{"formula": "Pt₃TeS₂Se₃", "sg": "P3m1, No. 156", "case": "point defect V_{Se} (q = 0) (site 1 of 3), 36-atom cell, chemical potentials of the pure elements", "xc": "rVV10", "defect formation energy [eV]": 1.3}
{"formula": "AgPd₁₂Hf₃", "sg": "P4/mmm, No. 123", "case": "point defect V_{Pd} (q = 0) (site 2 of 5), 32-atom cell, chemical potentials of the pure elements", "xc": "DFT-PBEsol", "defect formation energy [eV]": 1.6}
{"formula": "Fe8Zn", "sg": "I4/mmm", "case": "neutral Zn-on-Fe antisite (14-fold site), 27-atom cell, Zn-rich", "xc": "DFT-HSE06", "remark": "doubtful: it includes the strain energy of another functional's geometry", "defect formation energy [eV]": 0.3}
{"formula": "Y₂TeSe", "sg": "P4mm, No. 99", "case": "point defect V_{Y} (q = 0) (next to 4 Se and 2 Te), 32-atom cell, chemical potentials of the pure elements", "xc": "PET-OMAD-S (machine-learned potential)", "remark": "doubtful", "defect formation energy [eV]": 1.0}
{"formula": "cadmium indium selenide", "sg": "I-42m, No. 121", "case": "point defect In_{Cd} (q = 0), 28-atom cell, chemical potentials of the pure elements", "xc": "DFT-PBEsol", "defect formation energy [eV]": 0.7}
{"formula": "NbZr₅HfN₇", "sg": "R3m, No. 160", "case": "point defect V_{Zr} (q = 0) (site 1 of 5), 42-atom cell, chemical potentials of the pure elements", "xc": "DFT-PBEsol", "defect formation energy [eV]": 2.8}
{"formula": "InTi₃N₂", "sg": "P6₃/mmc, No. 194", "case": "point defect Ti_{In} (q = 0), 48-atom cell, chemical potentials of the pure elements", "xc": "DFT-PBEsol", "defect formation energy [eV]": 0.4}
{"formula": "Zn₅MnHf₆", "sg": "Immm, No. 71", "case": "point defect V_{Hf} (q = 0) (next to 6 Hf, 1 Mn and 7 Zn), 24-atom cell, chemical potentials of the pure elements", "xc": "PET-OMat-S (machine-learned potential)", "defect formation energy [eV]": 1.8}
{"formula": "MoV", "sg": "Fd-3m, No. 227", "case": "point defect Vac_{V} (q = 0), in the vanadium-rich limit, using a cell of 32 atoms", "xc": "DFT-PBEsol", "defect formation energy [eV]": 3.6}
{"formula": "PbIr₂Y₅", "sg": "Fmmm, No. 69", "case": "point defect V_{Y} (q = 0) (site 2 of 3), 32-atom cell, chemical potentials of the pure elements", "xc": "DFT-HSE06", "remark": "doubtful: it includes the strain energy of another functional's geometry", "defect formation energy [eV]": 2.4}
{"formula": "ZrBa₂GeO₆", "sg": "Fm-3m, No. 225", "case": "point defect Cuᵢ (q = 0), 40-atom cell, chemical potentials of the pure elements", "xc": "PET-OMat-S (machine-learned potential)", "defect formation energy [eV]": 5.0}
{"formula": "thortveitite (scandium disilicate)", "sg": "C2/m, No. 12", "case": "point defect V_{Sc} (q = 0), 33-atom cell, chemical potentials of the pure elements", "xc": "DFT (LDA)", "remark": "doubtful: it includes the strain energy of another functional's geometry", "defect formation energy [eV]": 15.0}
{"formula": "InSb4Te7", "sg": "P-3m1", "case": "neutral B interstitial, 36-atom cell, from the pure elements", "xc": "rev-vdW-DF2", "defect formation energy [eV]": 1.9}
{"formula": "Mo₅W₅Nb₂", "sg": "C2/m, No. 12", "case": "point defect V_{W} (q = 0) (next to 6 Mo and 2 W), 36-atom cell, chemical potentials of the pure elements", "xc": "DFT-r2SCAN", "defect formation energy [eV]": 4.3}
{"formula": "AlZn₇", "sg": "C2/m, No. 12", "case": "point defect V_{Al} (q = 0), in the aluminum-rich limit, using a cell of 32 atoms", "xc": "r2SCAN+D3(BJ)", "remark": "doubtful", "defect formation energy [eV]": 0.2}
{"formula": "W₃Zr₃N₄", "sg": "C2, No. 5", "case": "point defect V_{W} (q = 0) (site 1 of 2), 30-atom cell, chemical potentials of the pure elements", "xc": "DFT-r2SCAN", "defect formation energy [eV]": 0.5}
{"formula": "Sn₃Si₂", "sg": "Imma, No. 74", "case": "point defect V_{Si} (q = 0) (site 2 of 2), in the tin-rich limit, using a cell of 30 atoms", "xc": "AM05", "remark": "doubtful: it includes the strain energy of another functional's geometry", "defect formation energy [eV]": 2.0}
{"formula": "Co₄TaYB₄", "sg": "P4/mmm, No. 123", "case": "point defect V_{Ta} (q = 0), 40-atom cell, chemical potentials of the pure elements", "xc": "DFT-r2SCAN", "defect formation energy [eV]": 3.9}
{"formula": "VTaCu₆Te₈", "sg": "P-4m2, No. 115", "case": "point defect Vac_{Te} (q = 0) (next to 3 Cu and 1 V), 32-atom cell, chemical potentials of the pure elements", "xc": "DFT-PBEsol", "defect formation energy [eV]": 3.4}
{"formula": "CuIn", "sg": "P63/mmc", "case": "neutral Cu-on-In antisite, 24-atom cell, Cu-rich", "xc": "MACE-MPA-0 (machine-learned potential)", "defect formation energy [eV]": 0.6}
{"formula": "Zn₆S₅Se", "sg": "C2, No. 5", "case": "point defect Se_{S} (q = 0) (site 3 of 3), 36-atom cell, chemical potentials of the pure elements", "xc": "DFT-PBEsol", "defect formation energy [eV]": 0.4}
{"formula": "Nb3Mo3AgAl", "sg": "R3", "case": "neutral Nb-on-Mo antisite, 32-atom cell, from the pure elements", "xc": "vdW-DF2", "remark": "doubtful: it includes the strain energy of another functional's geometry", "defect formation energy [eV]": 0.2}
{"formula": "YLa₃Ba₄Te₈", "sg": "R-3m, No. 166", "case": "point defect V_{Te} (q = 0) (next to 3 Ba and 3 La), 32-atom cell, chemical potentials of the pure elements", "xc": "DFT-r2SCAN", "defect formation energy [eV]": 4.6}
{"formula": "Sc₂Mg₃SiO₈", "sg": "Cm, No. 8", "case": "point defect Mg_{Sc} (q = 0) (site 1 of 2), 28-atom cell, chemical potentials of the pure elements", "xc": "N12", "remark": "doubtful: it includes the strain energy of another functional's geometry", "defect formation energy [eV]": 4.8}
{"formula": "Pd₆Ba₂GeAs", "sg": "R-3m, No. 166", "case": "point defect Bᵢ (q = 0), 30-atom cell, chemical potentials of the pure elements", "xc": "PET-OMAD-S (machine-learned potential)", "defect formation energy [eV]": 1.2}
{"formula": "Al5Ge", "sg": "Cmmm", "case": "neutral Ge-on-Al antisite (site 1 of 3), 36-atom cell, Al-rich", "xc": "DFT-HSE06", "remark": "doubtful: it includes the strain energy of another functional's geometry", "defect formation energy [eV]": 0.0}
{"formula": "Fe₂NbBa₃O₉", "sg": "P-3m1, No. 164", "case": "point defect V_{Ba} (q = 0) (site 1 of 2), 30-atom cell, chemical potentials of the pure elements", "xc": "r2SCAN+rVV10", "defect formation energy [eV]": 8.8}
{"formula": "Cr₂Mo", "sg": "Fd-3m, No. 227", "case": "point defect V_{Mo} (q = 0), in the molybdenum-rich limit, using a cell of 24 atoms", "xc": "DFT-r2SCAN", "defect formation energy [eV]": 3.3}
{"formula": "Ga₂In₃Ba₃", "sg": "P6₃/mmc, No. 194", "case": "point defect Nᵢ (q = 0), 32-atom cell, chemical potentials of the pure elements", "xc": "optPBE-vdW", "remark": "doubtful: it includes the strain energy of another functional's geometry", "defect formation energy [eV]": -0.3}
{"formula": "LaAs5", "sg": "P21/m", "case": "neutral La vacancy, 36-atom cell, As-rich", "xc": "DFT-PBEsol", "defect formation energy [eV]": 1.6}
{"formula": "AgAu₅Ba₈", "sg": "I-4, No. 82", "case": "point defect Ag_{Au} (q = 0) (site 1 of 2), 28-atom cell, chemical potentials of the pure elements", "xc": "OFR2", "remark": "doubtful: it includes the strain energy of another functional's geometry", "defect formation energy [eV]": 1.1}
{"formula": "W3Ge", "sg": "Pm-3n", "case": "neutral Ge-on-W antisite, 32-atom cell, W-rich", "xc": "DFT-r2SCAN", "defect formation energy [eV]": 0.9}